DFT results

Q: What does TASK give for M-GdNbO4?
A: The maximum atom-resolved spin moment is 6.749 μ_B.

Task: estimate the MACE-MPA-0+D3(BJ) (machine-learned potential) result for Bi3Sb5O4S8 (Imm2).
Answer: volume 20.4 A^3/atom

Q: What does hybrid DFT (HSE06) give for the point defect Hf_Ti (8-fold site) in titanium silicide (Ti5Si3) (P6_3/mcm) (1 of 30 replaced)?
A: The ΔE_sub is 0.81 eV.

Q: What does hybrid DFT (HSE06) give for the (100) facet of W-Al compound W2Al5 (P4/mbm) (slab thickness = 13.7 Å) (remark: doubtful: it includes the strain energy of another functional's geometry)?
A: The specific surface energy is 2.28 J m-2.

Q: What does hybrid DFT (HSE06) give for V10Co (C2/m) (remark: doubtful: it includes the strain energy of another functional's geometry)?
A: The ΔHf is -0.02 eV atom⁻¹.

Q: What does DFT-PBEsol give for cesium potassium uranium bromide (CsKUBr6) (F-43m)?
A: The maximum atom-resolved spin moment is 1.925 μ_B.

Task: estimate the hybrid DFT (HSE06) result for the point defect O_N in Sc3GeN2 (P6_3/mmc) (1 of 12 replaced).
Answer: DOS near EF (about ±0.4 eV) 0.181 states/eV per atom

Task: estimate the PET-OMAD-S (machine-learned potential) result for the Pt-Pd compound PtPd (P-6m2).
Answer: volume 14.8 A^3/atom

Task: estimate the hybrid DFT (HSE06) result for the point defect S_O (site 3 of 3) in Lu2Ge2O7 (C2/m) (1 of 21 replaced).
Answer: calculated max. energy gap near EF 4.599 eV and calculated E_gap (HOMO-LUMO) 4.599 eV

Q: What does DFT-PBEsol give for the β-NaFeO2-type ZnGeN2 (010) surface (slab thickness = 6.4 Å)?
A: The ionisation energy is 6.03 eV.

Q: What does r²SCAN+D3(BJ) give for the point defect In_S^0 in In2SeS (P-3m1) (pure-element reservoirs, 32-atom supercell)?
A: The formation energy is 3.42 eV.

Task: estimate the BEEF-vdW result for lutetium palladium platinum silicide (Lu4PdPt3Si4) (C2).
Answer: DOS near EF (about ±0.4 eV) 0.556 states/eV per atom

Task: estimate the rev-vdW-DF2 result for the (100) facet of barium cadmium bismuth fluoride (BaCdBiF) (P4/nmm) (slab thickness = 6.9 Å).
Answer: ionisation energy 2.97 eV

Q: What does DD-r²SCANH give for a neutral O interstitial in NiCO5 (P1) (35-atom cell)?
A: The maximum atom-resolved spin moment is 1.658 μ_B.

Task: estimate the r²SCAN+rVV10 result for the (0001) facet of Fe-Co compound Fe7Co2 (P-3m1) (slab thickness = 14.6 Å).
Answer: DOS near EF (about ±0.2 eV) 0.504 states/eV per atom, spin polarisation near the Fermi level -48.66 % and maximum atom-resolved spin moment 3.048 μ_B

Q: What does hybrid DFT (HSE06) give for nickel titanium oxide (NiTi2O5) (Cmcm)?
A: The lattice parameter a is 3.769 Å, the unit-cell edge length b is 9.568 Å, the lattice parameter c is 9.948 Å, the mass density is 4.341 g/cm^3, the average nearest-neighbor distance is 1.876 Å and the separation of the closest pair of atoms is 1.789 Å.

Q: What does rev-vdW-DF2 give for Sc2Rh4ZnSn (R-3m)?
A: The DOS near EF (about ±0.4 eV) is 0.339 states/eV per atom.

Task: estimate the optB88-vdW result for a (100)-oriented film of Rb2NbO3F (approximately 10 Å thick).
Answer: calculated E_gap 0.47 eV

Q: What does rMS-RPBEl give for a (100)-oriented film of Zr-Au-Al compound ZrAu2Al2 (approximately 8 Å thick)?
A: The electron work function is 4.36 eV.

Task: estimate the DD-r²SCANH result for yttrium scandium indium nitride (YScIn2N4) (P2/m).
Answer: calculated max. energy gap near EF 3.110 eV and calculated E_gap (HOMO-LUMO) 3.110 eV

Q: What does hybrid DFT (HSE06) give for Cd substituting for Au in TmNi4Au (F-43m) (1 in 4) (remark: doubtful: it includes the strain energy of another functional's geometry)?
A: The ΔE_sub is -4.09 eV.

Task: estimate the DFT (LDA) result for the (010) surface of SrZn2F6 (C2/m) (4.0 Å film).
Answer: specific surface energy 0.65 J m-2

Q: What does DFT (r2SCAN) give for the point defect Pt_Ag^0 in platinum silver fluoride (PtAgF6) (R-3) (32-atom simulation cell)?
A: The DOS near EF (about ±0.4 eV) is 0.631 states/eV per atom.

Task: estimate the DFT (r2SCAN) result for the point defect Ru_Mo^0 in Mo-Ru-Al compound MoRu4Al3 (I4/mmm) (32-atom simulation cell).
Answer: DOS near EF (about ±0.4 eV) 0.537 states/eV per atom

Task: estimate the DFT-PBEsol result for the Co-Ni-Cu compound CoNi4Cu5 (C2/m) (remark: without LO-TO splitting).
Answer: highest-frequency Γ mode without LO–TO splitting 284 cm-1

Q: What does BEEF-vdW give for the point defect B_C (site 1 of 4) in Si7C4Ge3 (P1) (1 of 8 replaced) (remark: doubtful: it includes the strain energy of another functional's geometry)?
A: The ΔE_sub is -0.47 eV.

Q: What does HISS give for the (110) surface of NbPdSi (Pnma) (4.9 Å film) (remark: doubtful: it includes the strain energy of another functional's geometry)?
A: The specific surface energy is 2.40 J m-2.

Task: estimate the DFT (r2SCAN) result for the (11-20) facet of Ni-Cu-Al compound Ni2Cu4Al (R3m) (slab thickness = 5.1 Å).
Answer: electron work function 4.35 eV

Task: estimate the optB88-vdW result for the point defect Ca_Ga in β-CoGa (doped with 12.5% calcium).
Answer: DOS near EF (about ±0.4 eV) 0.542 states/eV per atom

Q: What does HISS+SOC give for the (010) facet of lanthanum aluminum silicide (La2AlSi) (Pmc2_1) (slab thickness = 6.1 Å) (remark: doubtful: it includes the strain energy of another functional's geometry)?
A: The specific surface energy is 1.12 J m-2.

Task: estimate the DFT (r2SCAN) result for the Fe-Ir-Ag-Rh compound FeIr3Ag2Rh10 (Pmm2) (long dopant–dopant distance).
Answer: closest separation of the Ag atom pair 6.092 Å

Q: What does DFT (LDA) give for an isolated sheet of SiBiTe3 (P-31m) (1L)?
A: The ionisation energy is 5.44 eV.